Calculations on orthorhombic Al2O3 (alumina) (space group Pbam) with DFT (r2SCAN) yield an E_f of -3.24 eV per atom. As measured, Al2O3 (rhombohedral, R-3c) has a formation enthalpy of -1675.7 kJ/mol (298 K).
Calculations on ScZrPd6 (space group P63/mmc) with DFT (r2SCAN) yield an E_f of -0.86 eV per atom.
Calculations on Ta4TcC4 (space group I4/m) with DFT (r2SCAN) yield an E_f of -0.59 eV per atom.
With DFT (r2SCAN), we obtain for cubic Zr4RhH12 (space group Im-3m) an E_f of -0.25 eV per atom.
With r2SCAN+U, we obtain for monoclinic HoCu3CrTi3O12 (space group P2/c) an E_f of -2.54 eV per atom.
Calculations on monoclinic K2PrSbS4 (space group Cm) with r2SCAN+rVV10 yield an E_f of -1.46 eV per atom.
Calculations on orthorhombic TiVPt4 (space group Pmmm) with DFT (PBEsol) yield an E_f of -0.73 eV per atom.
Calculations on orthorhombic Th2PN2H (space group Cmcm) with r2SCAN+D4 yield an E_f of -1.54 eV per atom.
Calculations on tetragonal Ag4MoO5 (space group I-4) with r2SCAN+U yield an E_f of -0.89 eV per atom.
Calculations on orthorhombic BeGaNS (space group Pca2_1) with DFT (r2SCAN) yield an E_f of -0.93 eV per atom.
Calculations on Rb6PdGe4Cl24 (space group C2/m) with DFT (r2SCAN) yield an E_f of -1.46 eV per atom.
Calculations on CaCdO2 (space group R-3m) with r2SCAN+rVV10 yield an E_f of -2.31 eV per atom.
With r2SCAN+rVV10, we obtain for monoclinic ordered Cd0.25Zn0.75CN2 (space group C2) an E_f of -0.11 eV per atom.
Calculations on monoclinic KMgAlAs2 (space group P2_1/c) with hybrid DFT (HSE06) yield an E_f of -0.75 eV per atom.
With r2SCAN+rVV10, we obtain for WTe2 (space group Pnma) an E_f of -0.12 eV per atom. As measured, WTe2 (Pmn21) has a formation enthalpy of -38 kJ/mol (single crystal, 298.15 K, fluorine combustion calorimetry).
With DFT (r2SCAN), we obtain for orthorhombic ScHfTe3 (space group Imm2) an E_f of -1.10 eV per atom.